Simulation summary

Formula, Space group, Case, experimental value, Theory, Remark, Result
Ag8PbMg25In6Te40, P-4, (210) surface, -, r²SCAN+rVV10, -, E_surf 0.51 J m⁻²
ZnTeO4, P21/c, (21-1) surface, -, r2SCAN, -, E_surf 1.15 J m⁻²
K8Ag8Mg8HfSn7O32, P1, -, -, r²SCAN+rVV10, -, bulk modulus 114 GPa
Cs3FeMo2(SO4)6, P-3, -, -, r²SCAN+U, -, volume per atom 15.8 Å³ per atom
Zn2PCl, P212121, -, -, HSE06, -, calculated band gap 3.18 eV
PbGaF5, P212121, -, -, r2SCAN, -, total magnetic moment per atom 0.00 μB per atom
ordered In0.75Al1.25O3, Ia-3d, -, -, HSE06, -, calculated min. direct gap 4.29 eV
TiRe2, I4/mmm, (110) surface, -, r2SCAN, -, E_surf 3.11 J m⁻²
Mn4ScN5, I4/m, -, -, r2SCAN, -, maximum atomic magnetic moment μ_max 3.34 μB; saturation magnetic polarisation J_s 0.00 T; magnitude of the spin polarization at the Fermi level 0.00 %; energy of the lowest non-ferromagnetic order relative to the ferromagnetic state -60 meV per magnetic atom
CaLa4O6, C2/m, -, -, r2SCAN, -, crystal density 5.86 g/cc; E_hull (compound itself excluded from the hull) 187 meV atom⁻¹; cohesive energy per atom 6.36 eV per atom; total DOS at the Fermi energy 0.39 per eV per atom
MgInAl2AsSe4, P1, -, -, r²SCAN+rVV10, -, formation enthalpy -0.92 eV per atom
K2MgIr8Al5Ge2, I4/mmm, -, -, r²SCAN+rVV10, -, weighted surface energy of the Wulff shape 0.44 J m⁻²; relative area of the most exposed facet family in the Wulff construction 84 %; flatness of the equilibrium crystal shape 10.16; elongation ratio of the Wulff shape 1; sphericity of the equilibrium crystal shape 0.44
Ti9Ni2Ru18B8, P4/mbm, -, -, r2SCAN, -, formation enthalpy -0.57 eV per atom
Mg2Pd6Si, Fm-3m, -, -, r2SCAN, -, crystal density 8.22 g/cc; E_hull (compound itself excluded from the hull) 69 meV atom⁻¹; cohesive energy per atom 4.21 eV per atom; total DOS at the Fermi energy 0.16 per eV per atom
SrGeTeO6, P312, -, -, HSE06, -, calculated band gap 5.13 eV
In8Ga16AsN23, Pm, -, -, "a calculation of effective masses (r²SCAN on HSE06's structure, without spin-orbit coupling)", -, "mean hole effective mass m_h* 0.97 m_e; smallest principal effective mass of holes 0.35 m_e; maximum eigenvalue of the hole effective-mass tensor 11.14 m_e; m*_DOS,h 2.21 m_e; splitting between the top two valence bands at the VBM 0.17 eV; minimum VB1–VB2 splitting over states near the VBM 0.09 eV"
Y7Cr8O24, Cm, -, -, r2SCAN, the magnetic order is undecided, maximum atomic magnetic moment μ_max 2.32 μB; saturation magnetic polarisation J_s 0.25 T; energy of the lowest non-ferromagnetic order relative to the ferromagnetic state -9 meV per magnetic atom
Cu2SiSe3, Cc, -, -, HSE06, -, formation enthalpy -0.43 eV per atom
CdAl2SnAs4, I-4, H_i center, -, r²SCAN+rVV10, -, lattice volume expansion due to a single hydrogen interstitial 16.0 Å³; change in total cell magnetisation on addition of one hydrogen atom 0.00 μB
Sr2Ir3Ga, R-3m, -, -, r2SCAN, -, "surface energy for the energetically favored orientation and termination 0.38 J m⁻²; Φ (lowest-energy face, lowest-energy termination) 2.42 eV"
FeBeSi, I4mm, -, FeBeSi (Γ): density 5.13 g/cm³, r2SCAN, -, crystal density 5.40 g/cc; E_hull (compound itself excluded from the hull) 17 meV atom⁻¹; cohesive energy per atom 4.63 eV per atom
CdZn2O3, Cmc21, Li on Zn's site, -, "derived from HSE06, and from the study of a defect (r²SCAN+rVV10, against HSE06's band edges, with one trapped carrier's self-interaction removed)", -, depth of the dopant acceptor level from the nearest band edge 0.18 eV
Cd7Sb2Te4, C2/c, -, -, G₀W₀@r²SCAN (with r²SCAN's spin-orbit coupling added), -, calculated spin-orbit-corrected G0W0 minimum direct gap 0.78 eV; lowest direct bandgap relative to the fundamental bandgap (one-shot GW with spin-orbit interaction) 0.00 eV
Zr5O2, C2/c, -, -, r2SCAN, -, crystal density 6.77 g/cc; E_hull (compound itself excluded from the hull) 6 meV atom⁻¹; cohesive energy per atom 6.59 eV per atom; total DOS at the Fermi energy 0.34 per eV per atom